Computed values

[vdW-DF2] TiCl4 adsorbate on a clean CoSi2(111) substrate ending in a Si/Co/Si trilayer, coverage 0.91 per nm², reacted: split into TiCl3 (on Co and Si) and Cl (on Co and Si), 1 Ti-Cl bond opened (remark: not checked against measurements; other products may be lower): reactive adsorption energy from the gas (negative if exothermic) = 0.09 eV
[rev-vdW-DF2] surface reaction cyclo[CCCH2CH2CHCHCH2CH2](ads) → cyclo[CCCH2CH2CHCHCH2CH](ads) + H(ads) on Ru(0001) (remark: not checked against measurements): reaction energy with each species adsorbed separately = -0.34 eV
[transition-state theory on ωB97M-V//r2SCAN+rVV10] a-Si3N4 with 4.3 NH2/nm² and 4.3 NH/nm², reaction N-H* + RuCpEt(CO)2 → N-RuEt(CO)2* + CpH (RuCpEt(CO)2 = dicarbonyl(cyclopentadienyl)(ethyl)ruthenium), 1.16 nm² periodic slab, gas held at 10 Pa (remark: r2SCAN+rVV10 missed its lab check on sticking probabilities; a higher saddle may lie on the way; its edge-sharing tetrahedra may be unusually reactive; one patch of a glass that a learned potential made; the slab has a lower form): Arrhenius parameter E_a for the rate constant from the adsorbed state at 250 °C = 2.01 eV, log k (base 10, k in s⁻¹) for the surface reaction from the adsorbed state at 250 °C = -7.3, log10 k_r (reverse reaction, k_r in s⁻¹) at 250 °C = 6.7, log10 of the reaction probability per impingement at T = 250 °C = -17.6
[ωB97M-V/SMD//B3LYP-D4] third transition state in the aqueous cleavage of the Si-N bond of Si(OH)3-NHCH3 (a cluster model of SiCN) by water, 3 further explicit waters, in pure water, associative path; at this point: Si-N breaks: Wiberg bond index (WBI) for the Si-N bond to the departing group = 0.15, intrinsic atomic orbital (IAO) charge on the Si center = 1.91 e, IAO partial charge of the leaving nitrogen atom = -0.66 e
[harmonic transition-state theory on r2SCAN+rVV10//rev-vdW-DF2] surface reaction SiHBr2(ads) → SiBr2(ads) + H(ads) on C49-TiSi2(021) with Si termination (lattice parameters a < c < b) (remark: the same calculation in rev-vdW-DF2 missed its lab check on barriers): decadic logarithm of the forward rate coefficient in s⁻¹ at 200 °C = 8.1, decadic logarithm of the forward rate coefficient in s⁻¹ at 300 °C = 9.0, decadic logarithm of the forward rate coefficient in s⁻¹ at 400 °C = 9.7, common logarithm of the rate constant of the back reaction in s⁻¹ per site, at 300 °C and unit coverages = 5.6
[hybrid DFT (HSE06)] vacant O site with hydrogen introduced, located close to where amorphous Al2O3 meets the (001) face of bixbyite In2O3, 4.7 Å inside the bixbyite In2O3 layer, measured from interface 1 (remark: one site in one model; the passivant doesn't stay bonded at the defect; its depth differs with its charge; this method missed its lab check): ε(+3/+1) − E_VBM of bixbyite In2O3 = 2.16 eV
[transition-state theory on HSE06-D3(BJ)//r2SCAN+rVV10] a-HfO2 with a surface OH coverage of 6.7 per nm², reaction [C4H4N]* + HfCl4 → Cl* + [C4H4N]HfCl3 at a full inhibitor layer of pyrrole (bound by pyrrole + OH* → C4H4N* + H2O; 3.3 per nm²), 1.19 nm² periodic slab, gas held at 10 Pa (remark: not checked against measurements; from a constrained structure, not a true saddle; in the adsorbed product the ligand only bridges to the surface; one patch of a glass that a learned potential made; other bonds change too; the products lie above the transition state; with estimated vibrations): log10 of the net rate per site in s⁻¹ at 150 °C, for this reaction in the absence of competing ones = 4.1, log10 of the net rate per site in s⁻¹ at 250 °C, for this reaction in the absence of competing ones = 3.9, log10 of the net rate per site in s⁻¹ at 350 °C, for this reaction in the absence of competing ones = 3.4
[rev-vdW-DF2//r2SCAN+rVV10] clean GaN (10-10), reaction GeH4(g) → GeH3* + H* (dissociative adsorption; GeH3 goes to the N atom and H to the Ga atom) at two bonded surface atoms (bare Ga and bare N), lateral cell area of 1.32 nm² (remark: r2SCAN+rVV10 missed its lab check on barriers): transition-state energy relative to the adsorbed state = 0.45 eV, relative energy of the transition state (zero = separated reactants) = 0.06 eV, backward reaction barrier = 1.88 eV, overall reaction barrier, maximum energy rise from any state to a subsequent state = 0.45 eV
[r2SCAN on r2SCAN+rVV10 geometries] a free-standing (001) film of 8 cation layers cut from polar orthorhombic (Pca21) ZrO2, polar axis c, with 2 H2O taken up on each face per 27 Å² cell, faces named by its polarization as cut (remark: not checked against measurements; the film left that phase as it relaxed, and what it became depends on the search; sensitive to the arrangement of H): vacuum-level shift on going from the negatively to the positively polarised face = -0.67 eV
[DFT (LDA)] Hf0.5Zr0.5O2 with the monoclinic P21/c structure, N incorporated on 9.38% of anion sites, O-site vacancies (4.69%) providing charge compensation, fully relaxed Hf16Zr16O55N6 supercell, one special quasi-random structure (remark: not checked against measurements; a more distorted form of the stress-free polar phase is lower): E − E_Pca2_1 = -58.4 meV per formula unit
[DFT (r2SCAN)] a-In–Ga–Zn–O with cation ratio In:Ga:Zn = 5:1:6, Ga atom (bonded to 4 O; to 5 O without the defect; 2.05 Å from the defect) at an O vacancy (charge +2; the missing O was bonded to 1 In, 1 Ga and 2 Zn; nearest metals Zn at 2.0 Å, Ga at 2.1 Å, In at 2.3 Å, Zn at 2.8 Å and Zn at 3.0 Å) (remark: not checked against measurements; a learned potential made the glass; without the cell's charged background, about 0.2 eV higher per unit of positive charge; with the core hole its sign may differ): initial-state contribution to the Ga 1s binding energy shift from the average over Ga atoms in the defect-free film = 0.49 eV, defect-induced initial-state shift in the Ga 1s binding energy of the same atom = 0.69 eV
[ωB97M-V/SMD//B3LYP-D4 with 12 explicit outer waters] [Si(C2H4NO2)(OH)5]2- in aqueous media, octahedral, singlet, ligand bound by 1 amine N; ligand, in any protonation state: glycinate: intrinsic atomic orbital charge summed over the explicit outer waters = -0.73 e
[PBE0-D3(BJ)/SMD//B3LYP-D4] Si-Ge bond breaking by NH2O⁻(aq) in SiGe modeled as a Si(GeH3)(OH)2-GeH3 cluster, with 3 extra explicit water molecules and 1 M etchant, via an associative route (remark: this method missed its lab check; ωB97M-V's barriers for Ge and SiGe are far above those from measured etch rates): free energy of activation ΔG_act (25 °C, max. rise from reactants or any prior minimum) = 44.7 kJ/mol, log10 of the per-bond transition state theory rate in s⁻¹ at 25 °C in 1 M etchant = 5.0
[optB88-vdW//r2SCAN+rVV10] a-Al2O3 with a surface OH coverage of 7.2 per nm², reaction O-H* + MoF6 → O-MoF5* + HF at a full inhibitor layer of acetic acid (bound by AcOH + OH* → C2H3O2* + H2O; 5.4 per nm²), slab cell with a surface area of 1.11 nm² (remark: not checked against measurements; one patch of a glass that a learned potential made; the reference layer relaxed to a lower form; the slab has a lower form): overall energy change of reaction from isolated reactants to isolated products = 2.14 eV
[transition-state theory on ωB97M(2)//PBE0-D3(BJ)] gas-phase reaction V(OtBu)4 + NH3 → V(NH2)(OtBu)3 + tBuOH (remark: not checked against measurements; the barrier from the reactants' complex may be much higher): log10 of the pseudo-first-order rate coefficient (s⁻¹) at 200 °C under 100 Pa of the co-reactant = -7.5, log10 of the pseudo-first-order rate coefficient (s⁻¹) at 300 °C under 100 Pa of the co-reactant = -5.7, log10 of the pseudo-first-order rate coefficient (s⁻¹) at 400 °C under 100 Pa of the co-reactant = -4.5
[rev-vdW-DF2] AlN(0001) with three NH2 and one NH3 per four surface Al atoms (one adsorbate on each), band of the torsion of NH2 bonded to Al (mixed with the wag of NH2 bonded to Al; the lower in wavenumber of 2 such; one mode per cell), A_cell = 1.0 nm² (remark: not checked against measurements; the slab has an unscreened polarization field): absolute IR intensity A per cell (E-field perpendicular to the surface) = 2.0 km/mol